Calculations on Cu₃Ru₄O₁₂ [Im3̄, No. 204] (spin-unpolarized) with DFT (r2SCAN) yield a bulk elastic modulus of 255 GPa.
With DFT (r2SCAN), we obtain for Dy₂CuO₄ [I4/mmm, No. 139] (remark: 4f moments left out) a site magnetic moment (max.) of 0.48 μ_B, a saturation magnetization of 0.00 T and a min(E_non-FM) − E_FM of -49 meV per magnetic atom.
Calculations on CaCu₃Mn₄O₁₂ [Im3̄, No. 204] with PBE+U yield an E_form of -1.6 eV atom⁻¹.
Calculations on GeSb₃AsTe₄ [P3m1, No. 156] with r2SCAN+rVV10 yield an E_form of -0.1 eV atom⁻¹.
With hybrid DFT (HSE06), we obtain for Hg₄O₂BrF [P1, No. 1] a calculated band gap E_g of 1.7 eV.
Calculations on LiCuZnGa [F-43m] with DFT (r2SCAN) yield a formation energy with respect to competing phases of 28 meV atom⁻¹ and a total density of states (TDOS) at E_F of 0.21 per eV per atom.
Calculations on NaAlVO₄ [Cmc2₁, No. 36] with the learned potential PET-OMATPES, at its own relaxed structure and not DFT's yield a MLIP-relaxed volume of 9.46 Å³/atom, a formation energy from geometry optimization with a machine learning interatomic potential alone of -2.687 eV atom⁻¹ and an energy above hull after MLIP-only relaxation of 78 meV atom⁻¹.
Calculations on Li₃MgTaO₅ [P1̄, No. 2] with DFT (r2SCAN) yield an average volume per atom of 9 Å³/atom.
With r2SCAN+U, we obtain for Cr₂RuO₆ [P4₂/mnm, No. 136] an E_form of -1.8 eV atom⁻¹.
Calculations on rubidium perrhenate [I4₁/amd, No. 141] with DFT (r2SCAN) yield an average volume per atom of 22 Å³/atom.
Calculations on ScB2C [Pbam] with DFT (r2SCAN) yield an E_form of -0.7 eV atom⁻¹.
With r2SCAN+U, we obtain for CsNi₃F₁₂ [P3̄, No. 147] a crystallographic density D_x of 3.95 g/cc and a formation energy with respect to competing phases of 27 meV atom⁻¹.